| Formula | Space group | Case | Method | Remark | Result |
|---|---|---|---|---|---|
| ordered In$_{0.75}$Al$_{0.25}$As | No. 215 | point defect K$_{\mathrm{Al}}$, ordered phase of the alloy | HSE | - | lowest stable defect charge state -2 e |
| Cl abstraction from adsorbed SiCl$_{2}$OC(CH$_{3}$)(CHC(CH$_{3}$)(O)) to give adsorbed SiClOC(CH$_{3}$)(CHC(CH$_{3}$)(O)) and adsorbed Cl on the Sc/Si-terminated ScSi(010) surface (axes c < a < b) | - | - | harmonic transition-state theory on optB88-vdW//rev-vdW-DF2 | the same calculation in rev-vdW-DF2 missed its lab check on barriers | log10 of the forward rate constant in s⁻¹ at 200 °C 12.0; log10 of the forward rate constant in s⁻¹ at 300 °C 12.2; log10 of the forward rate constant in s⁻¹ at 400 °C 12.3; log10 of the reverse rate constant in s⁻¹ at 300 °C, per site at unit coverages 2.0 |
| m-ZrO$_{2}$ (001) slab in vacuum (P21/c, 6 cation layers) | - | 2×1 cell, bare faces, 1 calcium in place of zirconium and 1 oxygen vacancy per 54 Å² cell, dopants in the middle layers | r²SCAN+rVV10 | not checked against measurements; the doped film is only metastable | average bond-vector change from doping in the 1-from-surface cation layer, both-face mean 0.15 Å; average bond-vector change from doping in the 2-from-surface cation layer, both-face mean 0.28 Å; average bond-vector change from doping in the 3-from-surface cation layer, both-face mean 0.45 Å |
| tetragonal O$_{3}$SrTi | No. 140 | vanadium dopant on a titanium site, charge 0, spin 1/2, about C1 symmetry, nucleus: V with 6 O at 1.75 to 2.02 Å, part of the defect and with the most spin | r²SCAN on HSE06 geometries | not checked against measurements; some of the distortion may be the host's own | ⁵¹V nuclear quadrupole coupling constant (NQCC) -3.85 MHz |
| Li_i in amorphous MoN | - | initial guess: largest voids, structure relaxed, mean across sites | r²SCAN | this method missed its lab check; a learned potential made the glass; the glass settled further at some sites; single hops understate the barrier to diffusion | migration barrier of the lowest-energy single hop, relative to its starting site 1.02 eV; solution energy at the easiest hop's saddle against bulk Li 0.09 eV |
| Ni(CO)$_{4}$ adsorbed on Si-terminated NiSi$_{2}$(111) precovered with 5.2 H per nm² | - | supercell area of 1.15 nm² | RPBE//rev-vdW-DF2 | the same calculation in rev-vdW-DF2 missed its lab check on clean surfaces; an adsorbed state may be short-lived | energy of adsorption (negative = exothermic) 0.19 eV; adsorption energy difference from the bare surface (positive if weaker) -0.01 eV |
| clean Pt(111) surface | - | surface Pt atom (bonded to H and 9 Pt, and to Ge of the adsorbate; 0.1 Å above the adsorbate-free surface's top heavy atom; one of 3 alike) beside reacted GeH4 (split into GeH (on Pt) and 3 × H (on Pt)), adsorption density 0.94 nm⁻² | RPBE ΔSCF on r²SCAN+rVV10 geometries | its lab check passed, but had no case like this; other products may be lower | binding energy of the Pt 4f7/2 photoemission line (zero at the Fermi level, calibrated using one measured line) 71.50 eV; ΔE$_{B}$(Pt 4f7/2) relative to the substrate line 0.44 eV |
| orthorhombic Hf$_{0.5}$Zr$_{0.5}$O$_{2}$(100) slab supported on non-crystalline SiO$_{2}$ | - | Si atom (bonded to 4 O at 1.56 to 1.66 Å; 3.5 Å from the defect's centre; 0.9 Å into the amorphous SiO2 from the interface) at an O vacancy with 2 Al in place of Hf and Zr beside it (charge +2; 1.2 Å into the orthorhombic Hf0.5Zr0.5O2 from the interface) in a stack | PBEsol ΔSCF on HSE06 geometries | atoms' shifts narrowly missed their lab check; one small model of the interface; the alloy is an ordered stand-in; the frozen core made Si's shifts 12% too large in test molecules | Si 2p core-level shift (CLS) referenced to the same atom in the defect-free cell 0.59 eV; ΔE$_{B}$^initial(Si 2p) vs. the same atom without the defect 0.49 eV; final-state contribution to the Si 2p core-level shift relative to the same atom without the defect 0.10 eV |
| EtOH adsorbed on GaN(10-10), with one NH2 on each top Ga and one H on each top N | - | undissociated, 1.01 molecules/nm² | ωB97M-V//r²SCAN+rVV10 | not checked against measurements | adsorption energy, defined as E(adsorbate/surface) − E(surface) − E(free adsorbate) -0.64 eV |
| MoN | No. 62 | potassium diffusion by exchange with a vacancy, substituting for Mo, with an Mo vacancy partner, cell setting b < c < a, rich conditions bounded by the elemental phases or by spontaneous vacancy formation, other compounds neglected | RPBE on r²SCAN geometries | the same calculation in r2SCAN missed its lab check; the perfect host can distort, which makes this less sure; a structure wasn't relaxed in its final electronic state; diffusion in real samples may be far faster | activation energy of diffusion with equilibrium vacancies, Mo-rich 2.56 eV; activation energy of diffusion with equilibrium vacancies, N-rich 2.12 eV |
| clean InAs(110) surface | - | C atom (in C2H6Al; bonded to 3 H and Al; C-Al 1.98 Å) of the adsorbed product of the step AlMe3 → AlMe2* + Me*, adsorption density 0.64 nm⁻² | r²SCAN ΔSCF on r²SCAN+rVV10 geometries | not checked against measurements; the product may have lower forms | ΔE$_{B}$(C 1s) relative to gaseous Me3Al (reference C bound to 3 H and Al) -1.12 eV; ΔBE_initial(C 1s) vs. C bonded to 3 H and Al in AlMe3(g) 1.02 eV; final-state effect on the carbon 1s binding-energy shift relative to carbon bonded to 3 H and Al in gas-phase TMA -2.14 eV |
| gas-phase ion-pair formation e⁻ + Se(NMe2) → Se⁻ + NMe2⁺ (rearranged) + e⁻ | - | - | B2GP-PLYP-D3(BJ)//ωB97X-D3(BJ) | not checked against measurements | thermochemical threshold at 0 K 6.29 eV |
| dissociation of adsorbed Si$_{2}$Cl$_{6}$ into adsorbed SiCl$_{2}$SiCl$_{3}$ and adsorbed Cl on the Si-terminated (011) surface of IrSi (b < a < c setting) precovered with 10.2 P per nm² | - | supercell area of 1.57 nm² | rev-vdW-DF2 | this method missed its lab check on clean surfaces' barriers; the saddle has no imaginary mode on a rigid slab; DFT didn't follow the whole path; it binds differently on the clean surface | ΔΔE_TS (covered − clean, each vs. gas phase) -0.05 eV |
| Ti_Ga-doped α-Ga$_{2}$O$_{3}$ (R-3c) at 3.12% Ga-site occupancy (1.3×10^21 cm^-3) | - | periodic neutral doping, host r2SCAN lattice, site symmetry 1, without spin-orbit coupling | HSE06 on r²SCAN geometries | not checked against measurements; another form is close in energy, and other methods may prefer it | average energy above E$_{V}$ of the second-lowest majority-spin Ti d-derived level in the CB 8.18 eV; bottom of the second-lowest majority-spin Ti d level in the conduction band above the valence band edge 8.12 eV; E$_{top}$ of the second-lowest majority-spin Ti d conduction-band level − E$_{VBM}$ 8.24 eV; filling fraction of the second-lowest Ti d level in the conduction band for the majority spin 0.0 %; fraction of the second-lowest majority-spin Ti d conduction-band state localized on Ti 34 % |
| Si$_{2}$Ti | No. 63 | iodine interstitial migration, in its stable configuration I displaces Si and occupies its site, along [001], where diffusion is fastest, I2 pressure of 1 bar, dilute limit assumed, compound formation neglected | r²SCAN+rVV10 + harmonic transition-state theory on rescaled r²SCAN geometries and vibrations | not checked against measurements; the lowest interstitial has a host atom off its site, which may take a high barrier to reach; the small cell strains the interstitial, raising its energy; the small cell strains the saddle, raising its energy; a lower path may have been missed; reaching this path from the most stable site may cost more | log₁₀ of the permeability Φ (atoms m⁻¹ s⁻¹) at 100 °C -131.4; log₁₀ of the permeability Φ (atoms m⁻¹ s⁻¹) at 400 °C -65.3; log₁₀ of the permeability Φ (atoms m⁻¹ s⁻¹) at 800 °C -34.6 |
| Cd_In-substituted γ-InSe (R3m) at an Cd fraction of 3.12% on the In site, 5.3×10²⁰ cm⁻³ | - | bulk van der Waals crystal, ordered neutral dopants on the site next to 3 Se and 1 In in the layer's lower half along z, lattice fixed at undoped-host r2SCAN+rVV10 values, 3m site, without spin-orbit coupling | TASK on r²SCAN+rVV10 geometries | not checked against measurements; another form is close in energy, and other methods may prefer it | doped-to-undoped band velocity ratio at the Fermi surface, corrected for supercell band folding 0.98; spectral weight of the unfolded band at the Fermi surface 84 %; relative Cd weight in the band's Fermi-surface states 4.0 %; projected weight of the undoped band on the atom to be replaced, at the Fermi surface 0.9 % |